Calculations on Au$_{3}$InBi (No. 156) with WC yield an atomic volume of 22.8 Å3/atom.